Computed values

Compound	Space group	System	Theory	Remark	Result
decomposition of adsorbed Al(N(CH3)2)3I to adsorbed Al(N(CH3)2)3 and adsorbed I on γ-TiAl(110) with Al termination	-	-	harmonic transition-state theory on RPBE//rev-vdW-DF2	-	log10 of the forward rate constant in s⁻¹ (200 °C) 7.1; log10 of the forward rate constant in s⁻¹ (300 °C) 8.2; log10 of the forward rate constant in s⁻¹ (400 °C) 9.0; log10 of the backward rate constant in s⁻¹ (300 °C, per site at unit coverages) 3.7
otherwise H-covered diamond(111)	-	reaction C2H4(g) → C2H4* (addition to dangling bonds; one C atom bonds to the bare site) at a bare C atom, a neighbouring C bears H, 0.88 nm² cell	HSE06-D3(BJ)//r²SCAN+rVV10	r2SCAN+rVV10 missed its lab check on barriers; a barrierless path may exist	activation barrier (from the adsorbed state) 0.31 eV; transition-state energy (relative to the separated reactants) 0.10 eV; reverse barrier 0.78 eV; overall barrier (largest rise from any state to a later one) 0.31 eV
H on O's site in a stack of amorphous Al2O3 between Mo(110) electrodes	-	8.8 Å from the electrode's outer plane at interface 1, in the amorphous Al2O3, at a site bonded to 3 Al, 8.9×10¹³ per cm²	r2SCAN	one site in one model; the defect moves or rebonds away from this site; includes a wider rearrangement of the stack; a lone defect's would differ; not checked against measurements	formation energy at the electrode's Fermi level (against H2 molecules and O2 molecules) 4.40 eV
Si + Bi system (two neutral atoms in free space)	-	lowest electronic state found, relative to the separated-atom limit	scalar-relativistic CCSD(T)	not checked against measurements	interaction energy (0.5 Å apart) 1726.6 eV; interaction energy (0.6 Å apart) 984.8 eV; interaction energy (0.7 Å apart) 598.5 eV; interaction energy (0.8 Å apart) 368.4 eV; interaction energy (0.9 Å apart) 229.3 eV
3C-SiC	F-43m	B on C's site, 3C polytype, charge 0, spin 1/2, about C1 symmetry, nucleus: B with 4 Si at 1.92 to 2.02 Å, part of the defect and with the most spin	HSE06	in a test radical the isotropic part was over 25% off the all-electron value	isotropic ¹¹B hyperfine coupling a 8.26 MHz; axial ¹¹B hyperfine coupling b (A∥ = a + 2b) 23.3 MHz
bare molybdenum(110)	-	MoCl5 adsorbed, cell footprint 1.12 nm²	optB88-vdW//r²SCAN+rVV10	not checked against measurements; a lower, reacted state exists; its electronic state is in doubt	molecular adsorption energy (negative if bound) -6.23 eV
aqueous conversion of [Cu(C2H7NO)(OH)(H2O)2]⁺ (square pyramidal, doublet, ligand bound by 1 alcohol OH and 1 amine N, protonated at coordinated alcohol O) to [Cu(C2H6NO)(H2O)2]⁺ (square planar, doublet, ligand bound by 1 alcohol O and 1 amine N)	-	balanced by liquid water; ligand, in any protonation state: ethanolamine	r²SCAN-D4/SMD//B3LYP-D4 with no outer waters	not checked against measurements	standard Gibbs energy change at 25 °C -3.8 kJ/mol
RhSi	P213	Si on Rh's site	PBEsol + defect scattering theory	not checked against measurements; only the initial slope, as a whole at.% may add far less; may not be converged with the cell's size	residual resistivity in the dilute limit 782 μΩ cm per at.%
beta-silicon nitride	-	Si(N)–Hf(Si) center, charge +4, Cs symmetry, local vibrational mode: the 2nd highest of 4 found about its light atoms, mostly of atoms other than the defect's Si, in a phonon gap	r2SCAN	further local modes may be missing	share of the mode's kinetic energy (on an N 1.75 Å from the defect's Si, the higher in share of 2 such) 0.23; share of the mode's kinetic energy (on a nearby N) 0.21; share of the mode's kinetic energy (on an N 1.75 Å from the defect's Si, the lower in share of 2 such) 0.18; share of the mode's kinetic energy (on an N 1.87 Å from the defect's Si) 0.02; share of the mode's kinetic energy (on the defect's Si) 0.02
the aqueous conversion of [YCl2(H2O)6]⁺ (dodecahedral, singlet) to [YCl2(H2O)5]⁺ (capped trigonal prismatic, singlet)	-	balanced by liquid water	LC-ωPBE-D3(BJ)/SMD//B3LYP-D4 with no outer waters	not checked against measurements	standard Gibbs energy change at 25 °C 1.1 kJ/mol
one vanadium atom on free-standing monolayer 1H-WSe2 with one tungsten vacancy	-	at the energy maximum along the penetration reaction coordinate	r²SCAN+rVV10	-	height above the sheet's mid-plane 1.92 Å; Bader charge of V 1.18 e; Hirshfeld moment of V 2.45 μB; net spin moment 1 μB; shortest V-Se distance 2.34 Å; deformation energy of the sheet 0.97 eV
gas-phase electron-impact dissociative ionization e + C2HCl3 → CHClCCl⁺ + Cl + 2e	-	parent molecule: trichloroethylene	r²SCAN-D4//ωB97X-D3(BJ)	-	thermochemical threshold energy at 0 K 12.40 eV